Computed values

Within DFT (PBEsol), HfInSeS in R3m is found to have an average DOS within approximately ±0.2 eV of the Fermi level of 0.420 states/eV per atom, a Fermi-surface average of vF of 5.112 10⁵ m/s, an unscreened plasma energy averaged over polarisation directions of 3.774 eV, a ħω_p,ab of 4.342 eV, a Drude plasma energy ħω_p along the c axis of 2.239 eV and an orientation-averaged ρλ product of 20.05 10⁻¹⁶ Ω m².
GaMnV in I4mm (+0.75% uniaxial strain along [001]) was studied in DFT-LDA, where its average DOS within approximately ±0.2 eV of the Fermi level equals 1.025 states/eV per atom, its Fermi-surface average of vF equals 2.131 10⁵ m/s, its E_strain equals 0.351 meV/atom and its applied uniaxial stress (σ > 0 for tension) equals 1.520 GPa.
Within r2SCAN meta-GGA, PtTa in P4/nmm (+3% biaxial strain in the (100) plane) is found to have an average DOS within approximately ±0.2 eV of the Fermi level of 0.439 states/eV per atom, a Fermi-surface average of vF of 5.986 10⁵ m/s, an E_strain of 20.77 meV/atom and a mean in-plane stress σ∥ (positive = tensile) of 6.045 GPa.
Rh5Cd in P4/mmm (+1.2% uniaxial strain along [110]) was studied in TASK, where its average DOS within approximately ±0.2 eV of the Fermi level equals 1.248 states/eV per atom.
Within r2SCAN-L, Ag2Rh3Sb in P-3m1 is found to have an average DOS within approximately ±0.2 eV of the Fermi level of 0.864 states/eV per atom.
Within DFT (PBEsol), Ba2YZrO6 in C2/m (-1.2% biaxial strain in the (001) plane) is found to have an average DOS within approximately ±0.2 eV of the Fermi level of 1.037 states/eV per atom, an E_strain of 2.515 meV/atom and a mean in-plane stress σ∥ (positive = tensile) of -2.233 GPa.
Ca2Ga2SrZn2 in R-3m was studied in HSE06 hybrid DFT, where its average DOS within approximately ±0.2 eV of the Fermi level equals 0.278 states/eV per atom.
Within OFR2, β-MoGe2 in I4/mmm is found to have an average DOS within approximately ±0.2 eV of the Fermi level of 0.201 states/eV per atom and a Fermi-surface average of vF of 3.973 10⁵ m/s.
Within WC+SOC, delta′-niobium nitride (+0.75% uniaxial strain along [1-100]) is found to have an average DOS within approximately ±0.2 eV of the Fermi level of 0.212 states/eV per atom and a Fermi-surface average of vF of 4.455 10⁵ m/s.
Within HSE06 hybrid DFT, HfTa2 in P-62m is found to have an average DOS within approximately ±0.2 eV of the Fermi level of 1.080 states/eV per atom.
Within HISS+SOC, MoSi4TiZr2 in Pm is found to have an average DOS within approximately ±0.2 eV of the Fermi level of 0.332 states/eV per atom.
Au3GeSr2 in R-3m was studied in DFT (PBEsol), where its average DOS within approximately ±0.2 eV of the Fermi level equals 0.394 states/eV per atom, its Hill-averaged shear modulus GH equals 27.30 GPa, its Hill Young's modulus EH equals 73.10 GPa, its elastic constant C11 equals 114.2 GPa, its elastic constant C12 equals 55.08 GPa and its elastic constant C13 equals 58.29 GPa.
Mo4TaTi3 in Pmmm was studied in r2SCAN meta-GGA, where its average DOS within approximately ±0.2 eV of the Fermi level equals 1.466 states/eV per atom.
Within LDA (VWN), HfSi2Ta2Zr in I4mm is found to have an average DOS within approximately ±0.2 eV of the Fermi level of 0.499 states/eV per atom.
Within DFT-LDA, ILa2Zn2 in P-6m2 is found to have an average DOS within approximately ±0.2 eV of the Fermi level of 0.977 states/eV per atom.
Within DFT (PBEsol), MnV4W in F-43m is found to have an average DOS within approximately ±0.2 eV of the Fermi level of 0.902 states/eV per atom, a spin polarization around the Fermi energy of 57.93 %, a Hill-averaged shear modulus GH of 77.80 GPa, a Hill Young's modulus EH of 206.8 GPa, an elastic constant C11 of 307.0 GPa and an elastic constant C12 of 148.5 GPa.